Simulation summary

| formula | system | theory | remark | electronic reaction energy [eV] | reaction free energy with each gas at 1 bar (200 °C) [eV] | reaction free energy with each gas at 1 bar (300 °C) [eV] | reaction free energy with each gas at 1 bar (400 °C) [eV] |
|---|---|---|---|---|---|---|---|
| reaction Ir(cod)Cp(g) + 35/4 CH3OH(g) → Ir(s) + 35/4 CO(g) + 13 CH4(g) | cod: 1,5-cyclooctadiene | r2SCAN+rVV10//rev-vdW-DF2 | this method missed its lab check, putting depositions too far uphill | -0.37 | -9.91 | -11.61 | -13.30 |
| reaction Ru(tmm)(CO)3(g) + CH3OH(g) → Ru(s) + CH3C(CH2)CH3(g) + HCHO(g) + 3 CO(g) | tmm: trimethylenemethane | RPBE//rev-vdW-DF2 | this method missed its lab check, putting depositions too far uphill | 2.11 | -0.31 | -0.76 | -1.20 |
| reaction Ti(N(CH3)2)2Cl2(g) + 11/3 Al(CH3)3(g) + 9/2 H2(g) → Al3Ti(s) + 2/3 AlCl3(g) + 2 CH3NCH2(g) + 11 CH4(g) | - | r2SCAN+rVV10//rev-vdW-DF2 | this method missed its lab check, putting depositions too far uphill | -5.17 | -6.30 | -6.65 | -6.97 |
| reaction NiCl2(g) + H2(g) → Ni(s) + 2 HCl(g) | - | RPBE//rev-vdW-DF2 | this method missed its lab check, putting depositions too far uphill | -0.96 | -0.82 | -0.80 | -0.77 |
| reaction 2 Ru(EtCp)2(g) + 3 SiH4(g) → Ru2Si3(s) + 8/3 cyclo[C(CHCH3)CHCHCHCH](g) + 8/3 C2H4(g) + 4 CH4(g) | - | r2SCAN+rVV10//rev-vdW-DF2 | this method missed its lab check, putting depositions too far uphill | -3.49 | -6.59 | -7.32 | -8.03 |
| reaction 5/9 Al3Sc(s) + AlH(CH3)2(g) → 2/3 Al4C3(s) + 5/9 ScH2(s) + 53/18 H2(g) | - | RPBE//rev-vdW-DF2 | this method missed its lab check, putting depositions too far uphill | 0.39 | -0.63 | -0.74 | -0.85 |
| reaction Mo(PhMe)2(g) + 7 N2H4(g) → Mo(s) + 14 HCN(g) + 15 H2(g) | - | rev-vdW-DF2 | this method missed its lab check, putting depositions too far uphill | 16.55 | -1.95 | -4.94 | -7.96 |
| reaction RhCp(CO)2(g) + 1/2 H2(g) → Rh(s) + CpH(g) + 2 CO(g) | - | rev-vdW-DF2 | this method missed its lab check, putting depositions too far uphill | 1.35 | 0.25 | 0.03 | -0.18 |